- monoclinic Co1 Cu4 Ni1 Pt1 [#15]: DFT (PBEsol) formation energy 0.03 eV/atom
- tetragonal Cu1 Ta1 Ti1 [#129], neutral carbon at an interstitial site, 24 atoms per supercell, pure elements as reference: r2SCAN meta-GGA formation energy -1.17 eV
- Rb3ScBr6 [R-3], Se substituting for Br, 1 in 18: r2SCAN meta-GGA mean distance from the doped site to its nearest neighbour 2.624 Å, change in volume per atom -2.783 %
- monoclinic Ga8 Ge1 [#12], zinc substituting for gallium (next to 8 Ga and 1 Ge), 1 of 24 replaced: DFT (PBEsol) density of states within about 0.4 eV of the Fermi level 0.405 states/eV per atom
- tetragonal InBi (indium monobismuthide) [#129], tin substituting for bismuth, 1 of 16 replaced: OFR2 (remark: doubtful: it includes the strain energy of another functional's geometry) substitution energy 0.41 eV
- orthorhombic S1 Se2 Sn2 Te1 [#44], (110)-oriented surface, 5.4 Å thick: N12 work function 4.42 eV
- tetragonal Ca3 Hf1 Pd4 [#123]: DFT-LDA (remark: doubtful) density of states within about 0.4 eV of the Fermi level 0.512 states/eV per atom
- monoclinic C6 Hf2 Ta3 V1 [#12], neutral boron at an interstitial site, calculated in a cell of 36 atoms: r2SCAN meta-GGA density of states within about 0.4 eV of the Fermi level 0.276 states/eV per atom